Simulation summary

| formula | space group | case | functional | remark | result |
|---|---|---|---|---|---|
| HfZrO4 | Cmmm | Si on O's site, on the 4g site with 1 Hf + 2 Zr neighbours at a mean 2.10 Å, with the pure elements as reservoirs | HSE | not checked against measurements | formation energy with Fermi level at valence band top (charge +4) -6.58 eV; formation energy with Fermi level at valence band top (charge 0) 10.23 eV; formation energy with Fermi level at valence band top (charge -2) 18.90 eV; formation energy with Fermi level at valence band top (charge -3) 23.62 eV; formation energy with Fermi level at valence band top (charge -4) 28.47 eV |
| normal spinel MgAl₂O₄ | - | Be-on-Al substitution (Be_Al), dopant-favourable growth limit, (Δμ_Be, Δμ_Al) = (-4.85, -6.77) eV with respect to the elements | r2SCAN with HSE06 band edges + a polaron self-interaction correction | not checked against measurements | formation energy with Fermi level at valence band top (charge 0) 2.59 eV |
| BN | F-43m | interstitial Al, in the growth that favours it most, with chemical potentials relative to the elements of -0.63 eV for Al | r2SCAN with HSE06 band edges | a lower state may be missing; the guest may have taken a host atom's site; not checked against measurements | formation energy with Fermi level at valence band top (charge +1) 9.59 eV; formation energy with Fermi level at valence band top (charge 0) 13.19 eV; formation energy with Fermi level in mid gap 12.49 eV |
| Ge | - | substitutional C dopant (C_Ge), dopant-favourable growth limit, (Δμ_C, Δμ_Ge) = (0, 0) eV with respect to the elements | r2SCAN with HSE06 band edges | an unsure finite-size correction; the defect may not keep this charge in a larger cell; not checked against measurements | formation energy with Fermi level at valence band top (charge -1) 3.65 eV |
| rhombohedral LiNbO₃ | R3c | P-on-O substitution (P_O), dopant-favourable growth limit, (Δμ_P, Δμ_O) = (-0.66, -3.46) eV with respect to the elements | r2SCAN with HSE06 band edges | not checked against measurements | formation energy with Fermi level at valence band top (charge +4) -10.83 eV; formation energy with Fermi level at valence band top (charge +3) -7.83 eV; formation energy with Fermi level at valence band top (charge +1) 0.35 eV; formation energy with Fermi level at valence band top (charge 0) 4.46 eV; formation energy with Fermi level at valence band top (charge -1) 8.09 eV |
| 3C-SiC | - | vanadium-on-Si substitution, dopant-favourable growth limit, (Δμ_V, Δμ_Si) = (-1.21, -0.59) eV with respect to the elements | r2SCAN with HSE06 band edges + a polaron self-interaction correction | not checked against measurements | formation energy with Fermi level at valence band top (charge 0) 2.54 eV |
| tetragonal PbTiO3 | P4mm | Si on Pb's site, with the pure elements as reservoirs | HSE | a lower state may be missing; not checked against measurements | formation energy with Fermi level at valence band top (charge +1) -2.46 eV; formation energy with Fermi level at valence band top (charge 0) 0.38 eV |
| GeSi₃ | P4̄m2 | Er-on-Si substitution (Er_Si), an ordered alloy, on the 2g site with 2 Si + 2 Ge neighbours at a mean 2.38 Å, with chemical potentials relative to the elements of 0 eV for Er and 0 eV for Si | r2SCAN with HSE06 band edges | the guest's 4f shell is frozen; not checked against measurements | formation energy with Fermi level at valence band top (charge +1) 1.91 eV; formation energy with Fermi level at valence band top (charge 0) 2.21 eV; formation energy with Fermi level at valence band top (charge -1) 2.65 eV |